DFT results

HSE06 predicts that Ga on Si's site next to interstitial H in zinc-blende SiGe (space group F-43m) (an ordered alloy, net spin 1 μB at charge -1 and 0 μB at charge -2, in a metastable form at charge -1) (remark: one charge is never the lowest (negative U); the pair isn't bound at some charges; depends on the cell's size; such values missed their lab check) has a structural relaxation energy of the q = -1 state from the atomic positions of the q = -2 state of 0.10 eV, a Huang–Rhys factor S for relaxation in charge state -1 from the geometry of charge state -2 of 5.7, an effective phonon frequency ħΩ for charge state -1 in the -1/-2 configuration coordinate diagram of 17 meV, a structural relaxation energy of the q = -2 state from the atomic positions of the q = -1 state of 0.12 eV, a Huang–Rhys factor S for relaxation in charge state -2 from the geometry of charge state -1 of 6.3 and an effective phonon frequency ħΩ for charge state -2 in the -1/-2 configuration coordinate diagram of 20 meV. RPBE predicts that an ordered alloy with Be substituting for 1 of 16 Ge atoms in Ge (space group Fd-3m) (neutral Ge15Be cell of symmetry R3m) has an average lattice constant a (per host unit cell) of 5.750 Å. r2SCAN ΔSCF predicts that an N atom (bonded to 5 Ti at 2.01 to 2.20 Å; 2.9 Å from the defect's centre; 2.5 Å into the electrode from the electrode's outer plane) at interstitial O (2.4 Å into the electrode from the electrode's outer plane) in a stack of monoclinic HfO2(010) between TiN(001) electrodes with 7.5 more O per nm² (remark: atoms' shifts narrowly missed their lab check; one small model of the interface; includes a wider rearrangement of the stack) has a N 1s CEBE (zero at EF, scale calibrated to one measured line) of 396.36 eV and a ΔBE of N 1s (reference: mean line inside the electrode, defect absent) of -0.70 eV. r²SCAN gives an O atom (bonded to 1 In and 2 Ga; 2.74 Å from the defect) at an O vacancy (charge 0; the missing O was bonded to 3 Ga and 1 Zn; nearest metals Ga at 1.4 Å, Ga at 1.8 Å, Ga at 2.4 Å, Zn at 2.5 Å and Ga at 3.7 Å) in amorphous multicomponent oxide with In, Ga and Zn cations in a mole ratio of 1:4:1 (remark: not checked against measurements; a learned potential made the glass; with the core hole its sign may differ) an O 1s BE shift (initial state only) vs. mean O BE of the defect-free film of -0.19 eV and an O 1s binding energy shift without final-state effects, relative to the same atom in the absence of the defect of -0.03 eV. HSE06 ΔSCF predicts that a Hf atom (bonded to 7 O at 1.99 to 2.38 Å; 1.9 Å from the defect's centre; 5.1 Å into the amorphous HfO2 from the SiO2/HfO2 interface nearest the channel's lower face) at an O vacancy (charge +2; 4.8 Å into the amorphous HfO2 from the SiO2/HfO2 interface nearest the channel's upper face) in a stack of HfO2 on Si(110) with an interfacial SiO2 layer (remark: atoms' shifts narrowly missed their lab check; one small model of the interface; includes a wider rearrangement of the stack; a final state kept from drawing electrons into an empty level; the frozen core made Hf's shifts 21% too large in test molecules) has a Hf 4f binding energy shift relative to the average inside the defect-free amorphous HfO2 of 0.67 eV. LAK with a full core hole on r2SCAN geometries gives an O atom (neighbours Zn at 1.90 Å (which has 4 O), Zn at 1.93 Å (4 O), In at 2.11 Å (6 O)) in amorphous multicomponent oxide with In, Ga and Zn cations in a mole ratio of 2:1:3 (defect-free, quenched sample 4, 1 eV broadening, energy scale calibrated to ZnO's measured peak) (remark: not checked against measurements; a learned potential made the glass) an O K-edge XANES peak height (absolute cross section, peak 1 of 3) of 0.84 Mb, a σ_peak (O K-edge, 2nd of 3 peaks) of 0.94 Mb and an O K-edge absorption cross section at the 3rd of 3 peaks of 0.34 Mb. HSE06 on r2SCAN geometries predicts that Ta-doped InGaZnO4 (R3m, 11.1% of Ga sites substituted, 1.4×10²¹ cm⁻³) (crystal with Ga and Zn in separate layers, periodic array of neutral dopants, at the undoped r2SCAN lattice, site symmetry m, no spin-orbit coupling) (remark: this method missed its lab check; another form is close in energy, and other methods may prefer it) has a c-axis electron conductivity mass of the pristine host under equivalent rigid-band n-type doping of 1.05 m_e and a rigid-band optical mass m*_opt perpendicular to c of the undoped crystal at matched electron density of 0.514 m_e. optB88-vdW//rev-vdW-DF2 gives the step NH3* → NH2* + H* on hfac-precovered Rh(111) (1.3 hfac/nm²) (1.57 nm² cell, hfac: hexafluoroacetylacetonate) (remark: the same calculation in rev-vdW-DF2 missed its lab check on clean surfaces' barriers; any barrier to entering the layer is left out) a transition-state energy relative to the gas-phase reactant of 0.12 eV. r2SCAN+rVV10 predicts that a Ni atom (in C3NiO3; bonded to 3 C, and to O of the surface) of the adsorbed product of the step Ni(CO)4 → Ni(CO)3* + CO on (101)-oriented α-cristobalite SiO2 with a single-silanol surface concentration of 4.9 × 10¹⁴ cm⁻² (coverage 0.61 per nm²) (remark: the product may have lower forms) has a shortest Ni–C bond length of 1.76 Å, a length of the longest nickel–carbon bond of 1.78 Å, a length of the Ni-O bond to the substrate of 2.16 Å and a height h above the top non-H atom of the adsorbate-free slab of 1.4 Å. ωB97M-V//ωB97X-D3(BJ) gives the gas-phase dissociation SiBr(NMe2)2⁺ → SiBr(NMe2) + NMe2⁺ (rearranged) (remark: not checked against measurements) an energy of dissociation at 0 K of 1.89 eV. ωB97M-V/SMD//B3LYP-D4 predicts that the first intermediate in the aqueous cleavage of the Si-Si bond of SiHF-Si on an edge of a ten-atom cage cut from silicon and capped with H, as on a (100) face (a cluster model of silicon) by NH2O⁻ (3 further explicit waters, etchant at 1 mol/L, associative path; at this point: adduct) has a Wiberg bond index of the Si–Si bond to the leaving group of 0.91, an IAO charge on the central Si atom of 0.82 e, an IAO charge on the leaving Si of -0.01 e and a Si–O Wiberg index for the newly created bond of 0.47. HSE06 gives Si_W–V_Se complex in free-standing monolayer 2H-WSe2 (remark: such sites, shapes and spins missed their lab check) a net spin polarization N_↑ − N_↓ in the +1 charge state of 1 μB, a nearest-neighbor Si–Se distance in charge state +1 of 2.38 Å, a Bader (QTAIM) charge of the Si atom, q = +1 of 1.64 e, a net spin polarization N_↑ − N_↓ in the 0 charge state of 0.0 μB, a nearest-neighbor Si–Se distance in charge state 0 of 2.37 Å and a Bader (QTAIM) charge of the Si atom, q = 0 of 1.68 e. HSE06 on r2SCAN geometries predicts that an H that isn't a hydroxyl's at an O vacancy holding one H (charge 0; with one electron trapped on metals) in amorphous In-Zn-O with In:Zn = 2:1 (remark: not checked against measurements; a learned potential made the glass; such forms are almost never the stable ones; most sites may ionize in a larger cell; some sites aren't minima in HSE06; some sites ionize in HSE06; some sites have a separate and much higher structure than the next lower charge's) has a mean value of the isotropic ¹H hyperfine parameter over 11 sites of 77 MHz, a ¹H isotropic hyperfine coupling a_iso (lowest of 11 sites) of 25 MHz, a maximum isotropic ¹H hyperfine coupling constant over 11 sites of 215 MHz, a standard deviation (1σ) of the ¹H isotropic hyperfine coupling constant over 11 sites of 67 MHz, an isotropic ¹H hyperfine coupling, mean over the 4 sites where it's bonded to 2 In of 111 MHz and a ¹H isotropic hfc, mean over 3 sites where it bonds to 1 In and 2 Zn of 37 MHz. r2SCAN molecular dynamics predicts that one impact of a neutral 25 eV Xe atom on fluorine-terminated silicon (100) in the 2×1 reconstruction (one F at each end of every dimer) (incident along the normal, aimed at a point 0.1 Å from the highest Si atom, on a line that passes 0.59 Å from F 1.5 Å above the top and 0.10 Å from Si at the top, slab at 0 K) (remark: one trajectory, not a mean) has a final kinetic energy Ek of the atoms left behind after a 548 fs simulation of 3.84 eV, a potential energy change at the end of the simulation (548 fs) of 11.93 eV and an energy dissipated by the damping representing the surrounding solid by the end of the 548 fs run of 6.75 eV. HSE06 on r2SCAN geometries gives an O atom (bonded to 1 In, 1 Ga and 2 Zn; 3.85 Å from the defect) at an O vacancy with one H 3.4 Å away (charge -1; as H on metal; the missing O was bonded to 1 Ga and 3 Zn; the metals nearest to the vacant site are Zn at 1.5 Å, Ga at 1.6 Å, Zn at 2.8 Å, Zn at 3.3 Å and Zn at 3.4 Å) in amorphous multicomponent oxide with In, Ga and Zn cations in a mole ratio of 1:1:2 (remark: such values missed their lab check; a learned potential made the glass; metals trap two of the electrons, and in HSE06 such forms are almost never as stable as charge +1) a nuclear quadrupole coupling constant C_Q of ¹⁷O of -3.48 MHz. r2SCAN on HSE06 geometries gives a defect pair of an Al-on-Ti substitution and a N-on-O substitution in anatase TiO2 (space group I41/amd) (charge +1, spin 1/2, about Cs symmetry, nucleus: Ti with 6 O at 1.91 to 1.97 Å, 4.3 Å from the atom with the most spin, mean of 2 alike) a nuclear quadrupole coupling constant CQ of ⁴⁷Ti of 11.0 MHz and a net spin within the atom's Voronoi cell of 0.001 electrons.